- wurtzite ZnO (P63mc), Ag on Zn's site next to Si on Zn's site, charge +2, spin 1/2, about C1 symmetry, nucleus: Zn with 4 O at 1.94 to 2.13 Å, 3.39 Å from the atom with the most spin: DD-PBE0 on HSE06 geometries quadrupole coupling eQVzz/h of ⁶⁷Zn 21.6 MHz, net spin on the atom (in its Voronoi cell) 0.004 electrons